A15 V₃Ir, Sb on the vanadium site, 1 out of 24 by hybrid DFT (HSE06) → D(E) averaged from about 0.4 eV below to about 0.4 eV above E_F 0.452 states/eV per atom